Computed values

r2SCAN+rVV10 run on bare TiN(100), (cyclopentadienyl)tris(dimethylamido)hafnium adsorbed, 1.16 nm² cell (remark: crowded by its periodic images) finished: adsorption-induced change in cell dipole moment, positive with the positive end outward = 0.20 e Å, change in work function upon adsorption = -0.34 eV, zero-point correction to the adsorption energy, ΔE_ZPE = 0.13 eV, entropy change on adsorption (harmonic approximation, 250 °C, 1 bar) = -293 J/(mol K)
detailed balance with unit sticking on optB88-vdW//rev-vdW-DF2 run on Hacac/Rh(211), Hacac: acetylacetone (enol) (remark: the same calculation in rev-vdW-DF2 missed its lab check on binding energies) finished: log10 of the rate constant for desorption in s⁻¹ at 200 °C = -2.6, log10 of the rate constant for desorption in s⁻¹ at 300 °C = 1.1, log10 of the rate constant for desorption in s⁻¹ at 400 °C = 3.6
r2SCAN-D4//PBE0-D3(BJ) run on gas-phase reaction TaO(NMe2)3 → TaO(NMe2)2 + NMe2 (remark: not checked against measurements) finished: bond dissociation enthalpy, ΔH_298 = 356.2 kJ mol⁻¹
r2SCAN on r2SCAN+rVV10 geometries run on α-cristobalite SiO2(101) surface with 4.9 single silanol groups per nm², O atom (in C4H11HfO3; bonded to H and Hf; accepting an H bond from O) of the adsorbed product of the step O-Hf(OEt)3* + H2O → O-Hf(OH)(OEt)2* + EtOH (earlier: Hf(OEt)4 monomer binds at O-H and loses OEt as EtOH), coverage 0.61 × 10¹⁴ cm⁻² (remark: the product may have lower forms) finished: initial-state Bader charge of O (no core hole) = -1.28 e, Bader charge on core-ionised O, counting the hole's positive charge = -0.81 e, change in adsorbate Bader electron population from the ground state to the core-hole state (overestimates electron transfer) = 0.15
r2SCAN+rVV10 run on freestanding ZrO2 membrane with (100) faces and 6 cation layers, derived from the antipolar orthorhombic Pbca polymorph, indexing cell: 10.1 × 5.3 × 5.1 Å, in-plane lattice: relaxed, reference area: as cut, surfaces: bare (remark: the same calculation in HSE06 missed its lab check; the k-mesh can miss a band edge) finished: ionization energy from the bulk VBM averaged over both surfaces = 7.87 eV
hybrid DFT (HSE06) run on bixbyite In2O3 (space group No. 206), point defect P_{i} finished: shortest P–O separation, defect charge +5 = 1.53 angstrom, shortest P–O separation, defect charge +4 = 1.53 angstrom, shortest P–O separation, defect charge +3 = 1.60 angstrom
r2SCAN+rVV10 run on Ge adatom on a freestanding 2H-WS2 monolayer (remark: not checked against measurements) finished: binding energy of the free neutral atom to the sheet (positive if bound) = 1.17 eV
RPBE on rescaled r2SCAN geometries run on Ir (space group No. 225), Br bound to a monovacancy, equilibrium vacancies, 1 bar HBr + 1 bar H2, compound formation excluded (remark: not checked against measurements) finished: common logarithm of the equilibrium Br-to-host atom ratio in solid solution at 100 °C = -75.0, common logarithm of the equilibrium Br-to-host atom ratio in solid solution at 400 °C = -43.2, common logarithm of the equilibrium Br-to-host atom ratio in solid solution at 800 °C = -28.4
B2GP-PLYP-D3(BJ)//ωB97X-D3(BJ) run on dissociative electron capture by gaseous SnCl2I to give SnClI⁻ and atomic chlorine (remark: not checked against measurements) finished: thermochemical threshold at 0 K = 0.18 eV
ωB97M-V/C-PCM//B3LYP-D4 run on Si–N bond cleavage in Si(NH2)3-NHCH3 (a cluster model of SiCN) by OH⁻ in aqueous solution, 3 additional explicit water molecules, 1 M etchant, associative mechanism (remark: this method missed its lab check) finished: ΔG of the reactant complex vs. separated reactants (25 °C) = 34.2 kJ mol⁻¹, first transition-state free energy referenced to the reactants at infinite separation (silicon–oxygen bond formation, 25 °C) = 80.9 kJ mol⁻¹, relative Gibbs energy of intermediate 1 (adduct, 25 °C, separated reactants = 0) = 50.8 kJ mol⁻¹, G_rel of intermediate 2 (adduct, 25 °C, reference: reactants at infinite separation) = 42.9 kJ mol⁻¹, free energy of the product complex with respect to the isolated reactants at 25 °C = -20.6 kJ mol⁻¹
CCSD(T)//ωB97X-D3(BJ) run on reaction CF3CHF(g) → C2HF3(g) + F(g), parent molecule: 1,2,2,2-tetrafluoroethyl radical (remark: not checked against measurements) finished: dissociation energy at 0 K = 2.85 eV
PBEsol + non-self-consistent spin-orbit coupling on rescaled r2SCAN geometries run on Os (space group No. 194), substrate-free layer, 1.9 nm thick, parallel to the (10-10) plane, 16 atomic layers, both surfaces Os-terminated and cleaved 0.79 Å above the next layer, T = 300 K, transport along [1-210] (remark: not checked against measurements; functionals differ widely on its moments) finished: ballistic conductance per unit width G/W = 26.6 G₀/nm, ballistic conductance per unit cross-sectional area = 1.09 ×10¹⁵ S/m², ballistic conductance per unit area relative to bulk = 0.964, conductivity relative to bulk at the same constant relaxation time = 0.725
DFT (r2SCAN) run on amorphous In-Ga-Zn-O (In:Ga:Zn = 5:1:6), O atom (bonded to 2 In and 1 Zn; to 2 In and 2 Zn without the defect; 1.61 Å from the defect) at interstitial H (charge +1; as a hydroxyl; nearest metals Zn at 2.4 Å, Zn at 2.4 Å, In at 2.5 Å, Zn at 2.8 Å and In at 2.9 Å) (remark: such values missed their lab check; a learned potential made the glass) finished: ¹⁷O quadrupole coupling C_Q (eQV_zz/h) = 3.32 MHz, asymmetry ηQ of the quadrupole coupling tensor = 0.33
r2SCAN on r2SCAN+rVV10 geometries run on bare β-Si3N4(0001), C atom (bonded to 3 H and Al, and to Si of the surface; one of 2 alike) of intact adsorbed AlMe3, coverage 0.67 per nm² (remark: the surface is metastable, as it has a lower form; at best metastable, as a reacted form is lower) finished: initial-state Bader charge of C (no core hole) = -1.11 e, Bader charge on core-ionised C, counting the hole's positive charge = -1.60 e, change in adsorbate Bader electron population from the ground state to the core-hole state (overestimates electron transfer) = 0.27, range of initial-state C 1s core-level shifts among like atoms (max − min) = 0.06 eV
ωB97M-V with measured sublimation enthalpies and rev-vdW-DF2's formation energy of the solid run on reaction Co(iPr-dad)2(g) + AlI3(g) + 2 H2(g) → CoAl(s) + 4 C2H4(g) + 4 HCN(g) + 3/2 I2(g) + 4 CH4(g), iPr-dad: 1,4-diisopropyl-1,4-diazabutadiene (remark: this method missed its lab check) finished: reaction enthalpy at 298 K = 6.62 eV
optB88-vdW//rev-vdW-DF2 run on H loss from CH3* to give CH2* and H* on the Si-terminated (210) facet of HfSi (axis convention b < c < a) (remark: the same calculation in rev-vdW-DF2 missed its lab check) finished: transition-state energy relative to the adsorbed reactant = 0.85 eV
ωB97M-V/C-PCM//B3LYP-D4 run on reaction in water of the NH2O⁻ anion with the silicon nitride model compound SiF3-NHSiH3 to break the Si–N bond, 3 additional explicit water molecules, 1 M etchant, associative mechanism (remark: this method missed its lab check; the change with temperature is unreliable; ωB97M-V's Si-N barriers are far below those from measured etch rates) finished: log10 of the per-bond transition state theory rate in s⁻¹ at 80 °C in 1 M etchant = 7.6
ωB97M-V//r2SCAN+rVV10 run on GaF3(01-12) at its fivefold site, reaction Ga(Me2amd)2* + F* → Ga vacancy + GaF(Me2amd)2(g) (Me2amd = N,N'-dimethylacetamidinate) at a top Ga atom (originally bonded to 5 F), 2.01 nm² cell (remark: not checked against measurements; a state may be metastable) finished: energy change on desorption of the etch product = 5.01 eV
hybrid DFT (HSE06) run on an O dangling bond (backed by one Si) near the interface of SiO2 on Si0.75Ge0.25(110) strained to Si, 5.8 Å into the amorphous SiO2 from interface 1 (remark: one site in one model; shallow levels aren't counted) finished: sole stable charge state within the Si0.75Ge0.25 band gap = -1 e
harmonic transition-state theory on RPBE//rev-vdW-DF2 run on surface reaction CHCN_ads → CH_ads + CN_ads on CoSi2(111), Si termination finished: base-10 logarithm of the forward reaction rate constant in s⁻¹ at 200 °C = -1.9, base-10 logarithm of the forward reaction rate constant in s⁻¹ at 300 °C = 0.7, base-10 logarithm of the forward reaction rate constant in s⁻¹ at 400 °C = 2.5, base-10 logarithm of the per-site reverse rate constant in s⁻¹ at 300 °C and unit coverages = 9.3
PBE0-D3(BJ)//ωB97X-D3(BJ) run on gas-phase dissociative electron attachment e⁻ + GeEt3Cl → GeEt3 + Cl⁻ (remark: not checked against measurements) finished: thermochemical threshold at 0 K = 0.96 eV
ωB97M-V//ωB97X-D3(BJ) run on gaseous SiH3(OMe), name: methoxysilane (remark: not checked against measurements) finished: vertical ionization potential = 10.65 eV, adiabatic ionization energy (AIE) = 10.09 eV
ωB97M-V//ωB97X-D3(BJ) run on the gas-phase ligand exchange NbCl5 + SiH3N(CH3)2 → Nb(N(CH3)2)Cl4 + SiH3Cl finished: transmission coefficient κ (Eckart tunneling, highest TS, 100 °C) = 1, transmission coefficient κ (Eckart tunneling, highest TS, 200 °C) = 1, transmission coefficient κ (Eckart tunneling, highest TS, 300 °C) = 1, transmission coefficient κ (Eckart tunneling, highest TS, 400 °C) = 1
rev-vdW-DF2 run on N incorporated at one Si lattice site in the surface plane of NiSi(111) with mixed Ni–Si termination, b < a < c setting, N relaxes off-site finished: N height above the topmost atoms of the clean surface = 0.29 angstrom, displacement Δr of N from its nominal lattice site = 2.36 angstrom, d_min(N–Si) = 1.70 angstrom, d_min(N–Ni) = 2.12 angstrom, atoms-in-molecules (AIM) charge of nitrogen = -1.88 e, largest host-lattice atomic displacement u_max = 0.26 angstrom
ωB97M-V without VV10//ωB97X-D3(BJ) run on gaseous MoCl5(AsH3), name: (arsine)pentachloromolybdenum finished: total dipole moment = 2.91 D
harmonic transition-state theory on optB88-vdW//rev-vdW-DF2 run on hydrogen transfer from adsorbed SiH3 to the Si-terminated (10-11) surface of hexagonal MoSi2 to form adsorbed SiH2 (remark: the same calculation in rev-vdW-DF2 missed its lab check on barriers) finished: base-10 logarithm of the forward reaction rate constant in s⁻¹ at 200 °C = 12.7, base-10 logarithm of the forward reaction rate constant in s⁻¹ at 300 °C = 12.7, base-10 logarithm of the forward reaction rate constant in s⁻¹ at 400 °C = 12.7, base-10 logarithm of the per-site reverse rate constant in s⁻¹ at 300 °C and unit coverages = 9.7
RPBE//rev-vdW-DF2 run on CH2C(O)CHCHCHCHCH(ads) → CH2C(O)CHCHCH(ads) + C2H2(ads) on Mo(110) (remark: not checked against measurements) finished: reaction energy relative to isolated adsorbed species, without coadsorbate interactions = -0.94 eV
scalar-relativistic ωB97M-V run on an isolated pair of neutral B and Xe atoms, lowest electronic state found, head-on collision, by centre-of-mass energy (remark: not checked against measurements) finished: turning-point distance for a collision energy of 1000 eV = 0.4142 angstrom, turning-point distance for a collision energy of 3000 eV = 0.2592 angstrom
DFT (LDA) run on rock-salt Al0.75Sc0.25N doped with 4.17 at.% La (cation basis), zero pressure, one Al34Sc12La2N48 SQS (remark: not checked against measurements) finished: unit-cell dimension a = 4.211 angstrom
LAK on r2SCAN geometries run on amorphous Ga-Zn oxide (Ga:Zn = 2:1), O atom (bonded to 2 Ga and 1 Zn; 3.98 Å from the defect) at interstitial H (charge +1; as a hydroxyl; nearest metals Zn at 2.3 Å, Ga at 2.4 Å, Zn at 2.6 Å, Zn at 2.8 Å and Ga at 3.1 Å) (remark: such values missed their lab check; a learned potential made the glass) finished: ¹⁷O quadrupole coupling C_Q (eQV_zz/h) = 5.03 MHz
DFT (r2SCAN) run on CdSe (space group P63mc), slip by 1/3[1-100] on (0001), in the glide set (remark: not checked against measurements) finished: unstable stacking-fault energy, relaxed only along the normal = 579 mJ/m², fractional slip displacement at the energy maximum, relaxed only along the plane normal = 0.5, theoretical shear strength from the maximum slope of the γ-surface slip path, with relaxation only perpendicular to the slip plane = 7.68 GPa, γ-surface energy at the full slip vector, atoms relaxed only perpendicular to the slip plane = 5.6 mJ/m²
r2SCAN + Boltzmann transport with a constant relaxation time run on BaCu2Ga (space group No. 166), relaxed using the r2SCAN functional (remark: this method missed its lab check on Hall coefficients for a constant mean free path; so anisotropic that a polycrystal's value can lie far from the mean) finished: weak-field ordinary Hall coefficient at 295 K with the magnetic field along the a axis = 0.356 ×10⁻¹⁰ m³/C, low-field ordinary RH (295 K, H ∥ c) = 2.30 ×10⁻¹⁰ m³/C, ordinary Hall effect (OHE) coefficient averaged over orientations at 295 K (weak field, negative for electrons) = 1.00 ×10⁻¹⁰ m³/C